Simulation summary

crystal & symmetry & system & functional & remark & result \\
\hline
amorphous phase of InGaZnO$_4$ (270 K/ps quench) & - & Zn atom (bonded to 4 O at 1.92 to 2.07 Å), defect-free, melt-quenched sample 8 & r2SCAN with semicore states & such values missed their lab check; a learned potential made the glass; the sign means little, as η is near 1 & ⁶⁷Zn NMR quadrupolar coupling parameter C_Q 21.4 MHz \\
amorphous Si3N4 with 4.3 NH2 and 4.3 NH per nm² & - & reaction N-H* + SiMe3(NMe2) → N-SiMe3* + HNMe2 (SiMe3(NMe2) = (dimethylamino)trimethylsilane), 1.16 nm² cell, gas at 10 Pa & transition-state theory on r2SCAN+rVV10 & this method missed its lab check on sticking probabilities; its edge-sharing tetrahedra may be unusually reactive; one patch of a glass that a learned potential made; the slab has a lower form & common logarithm of the net per-site reaction rate in s⁻¹ at 150 °C, competition from other reactions ignored -10.9; common logarithm of the net per-site reaction rate in s⁻¹ at 250 °C, competition from other reactions ignored -9.2; common logarithm of the net per-site reaction rate in s⁻¹ at 350 °C, competition from other reactions ignored -8.1; common logarithm of the net per-site reaction rate in s⁻¹ at 450 °C, competition from other reactions ignored -7.3 \\
alpha-titanium & - & Ni$_\text{Ti}$ defect & r2SCAN & the same calculation in PBEsol missed its lab check & defect relaxation volume -8.7 Å^3; rate of change of formation energy with (001) in-plane biaxial tensile strain 65 meV/%; slope of defect formation energy vs. axial tensile strain, uniaxial stress in the [100] direction 20 meV/% \\
AlN in the NaCl (B1) structure containing 16.7% zinc and 16.7% silicon on the metal sites & - & fully relaxed Al$_{32}$Zn$_8$Si$_8$N$_{48}$ supercell, one special quasi-random structure & r2SCAN+rVV10 & - & effective coordination number around Al 5.9; mean bond length around Al 2.024 Å; effective coordination number around Si 5.8; mean bond length around Si 1.928 Å; effective coordination number around Zn 5.9; mean bond length around Zn 2.114 Å \\
Sn-substituted InGaZnO$_4$ (R3m, 11.1% of the Ga sublattice, 1.4×10²¹ cm⁻³) & - & non-SOC calculation, crystal with distinct Ga and Zn layers, ordered array of charge-neutral dopants, undoped lattice constants from r2SCAN & TASK on r2SCAN geometries & not checked against measurements & zone-folding-corrected Fermi velocity ratio v$_F$(doped)/v$_F$(undoped band) 0.98; Fermi-surface spectral weight of the unfolded band 83 %; site-projected band weight on Sn (Fermi surface) 11 %; projection of the pristine host band onto the atom the dopant replaces, at the Fermi surface 2.1 % \\
Sn$_3$ZnZr$_5$ & P6$_3$/mcm & cell and coordinates from the r²SCAN meta-GGA & PBEsol + Boltzmann transport with a constant mean free path & the same calculation in r2SCAN missed its lab check; so anisotropic that a polycrystal's value can lie far from the mean & 1/(e·abs(mean R$_H$)) at 295 K 2.42 ×10²² cm⁻³; Hall mobility at 295 K divided by the mean free path in nm 1.21 cm²/Vs \\
amorphous HfO2 with 6.7 OH per nm² & - & HfCl4 adsorbed on a full inhibitor layer of trimethoxy(phenyl)silane (bound by SiPh(OMe)3 + H* → SiC8H11O2* + CH4O; 2.5 per nm²), 1.19 nm² cell & HSE06-D3(BJ)//r2SCAN+rVV10 & not checked against measurements; one patch of a glass that a learned potential made & adsorption energy of the intact molecule, negative when bound -1.05 eV \\
Rh(hfac)(CO)$_2$/O$_2$ thermal ALD process for Rh on Rh(111) & - & doses: 10 Pa for 2 s then 100 Pa for 10 s, with 5 s purges, hfac: hexafluoroacetylacetonate & a mean-field microkinetic model on optB88-vdW//rev-vdW-DF2 (worse than guessing on published processes) & this model missed its lab check; the model has no sink for the precursor's carbon, so any that stays limits growth & low-temperature edge of the ALD window for temperatures scanned from 50 to 400 °C 350 °C \\
zinc-blende indium(III) phosphide & - & Te$_\text{P}$ defect & HSE06 & this method missed its lab check & maximum stable charge state, q$_{max}$ 1 e; lowest stable charge state q 0.00 e \\
gold adatom on copper (100) & - & - & RPBE & the same calculation in r2SCAN+rVV10 missed its lab check on barriers & adatom migration barrier for hopping in the most favourable direction 0.466 eV; exchange diffusion barrier with a surface atom 0.836 eV \\
nickel disilicide (NiSi$_2$) & - & type A step (close-packed edge, {100}-type riser) between (111) terraces, Ni atom with 4 neighbours inside a radius of 2.80 Å, unreconstructed fluorite lattice, single-height step modelled by a stepped (223) surface, terraces 15.4 Å across capped by a whole Si-Ni-Si triple layer, third most favourable edge in PBEsol with chemical potentials halfway between their limits, 4-coordinate Ni as its most undercoordinated atom, 1 Si atom missing per repeat compared with the bulk and terraces & PBEsol & - & outward displacement from the bulk position normal to the vicinal surface -0.20 Å; mean bond-length relaxation (d − d$_{bulk}$)/d$_{bulk}$ -5.2 %; ε$_d$ − E$_F$ (occupied states only) -2.37 eV \\
cyclic CCCH$_2$CH$_2$CCCH$_2$CH adsorbed on the Ir(111) surface & - & - & RPBE//rev-vdW-DF2 & the same calculation in rev-vdW-DF2 missed its lab check & formation energy with CH$_4$(g) and H$_2$(g) as reference states 9.98 eV \\
am-Al$_2$O$_3$ with a surface F concentration of 7.2 at./nm² & - & F atom (bonded to 3 Al of the surface) of reacted HF (split into F (on Al) and H (on O)), surface coverage 0.90 nm⁻² & HSE06 ΔSCF on r2SCAN+rVV10 geometries & not checked against measurements; one small patch, and a learned potential made the glass; the surface is metastable, as it has a lower form; other products may be lower & F 1s core-level shift (CLS) from the line of F bound to H in gas-phase HF -1.11 eV \\
elementary step CH$_3$NC(CH$_3$)NCH$_2$* + * → CH$_3$NC(CH$_3$)NCH* + H* on Co(0001) & - & - & r2SCAN+rVV10//rev-vdW-DF2 & not checked against measurements & energy of reaction with all species adsorbed separately -0.26 eV \\
(10$\bar{1}$1)-oriented, silicon-terminated hexagonal MoSi$_2$ with an atomic nitrogen overlayer & - & cell cross-section 1.07 nm^2 & r2SCAN+rVV10//rev-vdW-DF2 & not checked against measurements & E$_f$ per adsorbate at 0.9 nm⁻² (average, referenced to N$_2$(g)) -0.50 eV \\
RuLu$_3$ & Pnma & at the r2SCAN equilibrium geometry, lattice constants ordered c < a < b & LAK + Boltzmann transport with a constant mean free path & the same calculation in r2SCAN missed its lab check & ordinary Hall effect (OHE) coefficient in a weak a-axis magnetic field at 295 K (negative for electrons) -7.03 ×10⁻¹⁰ m³/C; ordinary Hall coefficient for B ∥ b and ω$_{cτ}$ ≪ 1 at 295 K (R$_H$ < 0 for electrons) -16.5 ×10⁻¹⁰ m³/C; low-field ordinary Hall coefficient R$_H$ at 295 K for B ∥ c -1.53 ×10⁻¹⁰ m³/C; orientationally averaged weak-field ordinary Hall coefficient at 295 K -8.34 ×10⁻¹⁰ m³/C \\